[GGA-PBEsol] Ruddlesden-Popper barium orthostannate (space group I4/mmm), -0.8% (001) biaxial strain: lowest optical phonon at the zone centre (negative if imaginary) = 89.25 cm⁻¹, mean electronic relative permittivity = 4.394, long-wavelength refractive index (mean over directions) = 2.096, birefringence (extraordinary less ordinary index) = 0.036
[r²SCAN] BeMg3Se4 (space group I-42m): computed band gap = 3.45 eV